Crystal; Space group; Case; Method; Remark; Result
hexagonal Sb2Te; -; Sn_Sb defect (site 1 of 3), sublattice concentration 1/24; SOGGA; -; density of states within about 0.4 eV of the Fermi level 0.203 states/eV per atom
LuCo3B2; P6/mmm; H_i^× defect, 36-atom simulation cell; PBEsol; -; density of states within about 0.4 eV of the Fermi level 0.606 states/eV per atom
Pt2Ni3CuAl6; Amm2; Mn_Pt defect (next to 8 Al, 1 Cu, 1 Ni and 4 Pt), sublattice concentration 1/4; PBEsol; -; density of states within about 0.4 eV of the Fermi level 0.348 states/eV per atom
Ba2LaPd4Sn3; P-4m2; -; r2SCAN+SOC; -; density of states within about 0.4 eV of the Fermi level 0.586 states/eV per atom
Sc2Pd3Al; P-3m1; Al_Pd^× defect (next to 1 Al, 6 Pd and 7 Sc), 48-atom simulation cell; r2SCAN+SOC; -; density of states within about 0.4 eV of the Fermi level 0.508 states/eV per atom
Cu4In; C2/c; Sn_In defect, sublattice concentration 1/6; r2SCAN; -; density of states within about 0.4 eV of the Fermi level 0.283 states/eV per atom
Mg2NbIn; P4/mmm; -; vdW-DF2; -; density of states within about 0.4 eV of the Fermi level 0.440 states/eV per atom
Ca4Ir; I41/amd; -; vdW-DF; -; density of states within about 0.4 eV of the Fermi level 0.577 states/eV per atom
Ta3Ni; Pm-3n; -; HSE12; -; density of states within about 0.4 eV of the Fermi level 0.693 states/eV per atom
W2MoGe3Si3; Fmm2; Zn_Si defect (next to 1 Ge, 4 Mo, 4 Si and 1 W), sublattice concentration 1/12; HSE06; -; density of states within about 0.4 eV of the Fermi level 0.191 states/eV per atom
Ba2RuZnN; P4/mmm; -; HSE06; -; density of states within about 0.4 eV of the Fermi level 0.459 states/eV per atom
manganese monoboride (MnB); I4_1/amd; Ni_Mn defect, sublattice concentration 1/16; r2SCAN; -; "density of states within about 0.4 eV of the Fermi level 0.342 states/eV per atom; spin polarisation near the Fermi level -9.87 %; net spin moment of the cell 32.71 μB; largest spin moment on one atom 2.387 μB"
NiAu4Ag; P4/mmm; He_i^× defect, 24-atom simulation cell; PBEsol; -; density of states within about 0.4 eV of the Fermi level 0.604 states/eV per atom
La4Co2Sn5; C2/m; -; HSE06; -; density of states within about 0.4 eV of the Fermi level 0.450 states/eV per atom
InB5P3As3; Cm; Si_As defect (next to 3 B and 1 In), sublattice concentration 1/9; r2SCAN-L; -; density of states within about 0.4 eV of the Fermi level 0.040 states/eV per atom
K2PdNiH6; P-3m1; K_i^× defect, 30-atom simulation cell; SG4; -; density of states within about 0.4 eV of the Fermi level 0.122 states/eV per atom
V2CS2; P-3m1; S_C^× defect, 35-atom simulation cell; r2SCAN+D3(BJ); -; density of states within about 0.4 eV of the Fermi level 0.435 states/eV per atom
BaRhPt2Ga4; R-3m; Cu_Rh defect, sublattice concentration 1/4; BEEF-vdW; -; density of states within about 0.4 eV of the Fermi level 0.410 states/eV per atom
Hf6FeGe2; P31m; -; r2SCAN+rVV10; -; density of states within about 0.4 eV of the Fermi level 0.912 states/eV per atom
HfRh2Zn; Fm-3m; H_i^× defect, 32-atom simulation cell; r2SCAN+SOC; -; density of states within about 0.4 eV of the Fermi level 0.315 states/eV per atom
RhNi5In3Sn3; Pmm2; Sb_Sn defect (next to 3 In, 4 Ni and 2 Rh), sublattice concentration 1/6; vdW-DF3-opt2; -; density of states within about 0.4 eV of the Fermi level 0.531 states/eV per atom
YRh7; Fm-3m; -; MN15-L; -; density of states within about 0.4 eV of the Fermi level 0.973 states/eV per atom
aluminum (Al); I4/mmm; Ir_Al defect, with 6.25% iridium; vdW-DF-cx; -; density of states within about 0.4 eV of the Fermi level 0.400 states/eV per atom
Zr2ZnN; P6_3/mmc; -; r2SCAN; -; density of states within about 0.4 eV of the Fermi level 0.442 states/eV per atom
NiAl12; Im-3; -; BEEF-vdW; -; density of states within about 0.4 eV of the Fermi level 0.399 states/eV per atom
Fe5Co; P-3m1; Zn_Fe defect (site 2 of 5), with 10% zinc; HSEsol; doubtful: the cells may be in different spin or electronic states, so their differences needn't come from the stated change; density of states within about 0.4 eV of the Fermi level 0.527 states/eV per atom
MnCoGe; P6_3/mmc; Mg_Co defect, sublattice concentration 1/12; r2SCAN; -; "density of states within about 0.4 eV of the Fermi level 0.463 states/eV per atom; spin polarisation near the Fermi level -15.70 %; largest spin moment on one atom 3.682 μB"
ScRh4Ga3; Pmmm; C_i^× defect, 32-atom simulation cell; PBEsol; -; density of states within about 0.4 eV of the Fermi level 0.332 states/eV per atom
MoSi2-type Ti2Pd; I4/mmm; -; r2SCAN+rVV10; -; density of states within about 0.4 eV of the Fermi level 0.681 states/eV per atom
Cu3SbSe4; I-42m; -; WC; -; density of states within about 0.4 eV of the Fermi level 0.366 states/eV per atom
Pt2BiSb; P-6m2; V_Pt^× defect, 32-atom simulation cell; PBEsol; -; density of states within about 0.4 eV of the Fermi level 0.498 states/eV per atom
A15 Mo3Si; Pm-3n; -; HSE12s; -; density of states within about 0.4 eV of the Fermi level 0.399 states/eV per atom